A 2D sheet of HfSnSe₂Te₂ (+3% in-plane biaxial strain) was studied in PBE (remark: doubtful), where its WF equals 5.70 eV.
A sheet of WMoS4 (+1.5% uniaxial strain in its plane, at right angles to a shortest lattice vector, other dimensions held) was studied in PBE, where its WF equals 5.79 eV.
Within optB88-vdW, a sheet of IrO2 is found to have a WF of 6.79 eV.
Within LDA, a sheet of Ga2SeTe2 (on the lattice of Sb2SeTe2) (remark: doubtful) is found to have a WF of 6.00 eV.
Within r2SCAN, a 2D sheet of PdTa₂S₄Se₂ is found to have a WF of 5.55 eV.
A 2D sheet of PdNb₂S₆ was studied in HSE06 (remark: doubtful: this k-mesh is coarse for a metal), where its WF equals 5.76 eV.
Within PBEsol, a 2D sheet of TiSSe (uniaxially strained in-plane by +2.4%, normal to a shortest lattice vector) is found to have a WF of 5.50 eV.
A 2D sheet of GeSc₂Se₂Te₂ was studied in PBEsol (remark: doubtful), where its WF equals 5.45 eV.
A 2D sheet of Mo₂ReS₃Se₃ (-0.75% in-plane biaxial strain) was studied in PBEsol (remark: doubtful), where its WF equals 4.08 eV.
Within PBEsol, a 2D sheet of MoSnSSe₃ (remark: doubtful) is found to have a WF of 5.20 eV.
Within revPBE, a sheet of TiSTe (+1.5% uniaxial strain in its plane, at right angles to a shortest lattice vector) is found to have a WF of 5.01 eV.
Within PBEsol, a 2D sheet of TiVSe₂Te₂ (+1% in-plane biaxial strain) (remark: doubtful) is found to have a WF of 4.77 eV.
A 2D sheet of Zr₃Se₄Te₂ was studied in LDA (remark: doubtful), where its WF equals 5.53 eV.
Within PBEsol, a 2D sheet of SnTiSSe₃ (remark: doubtful) is found to have a WF of 5.72 eV.
Within PBE, a 2D sheet of Hf₂TaS₂Se₄ (+0.75% in-plane biaxial strain) is found to have a WF of 5.04 eV.
A 2D sheet of TaS₂ was studied in PBE, where its WF equals 5.93 eV.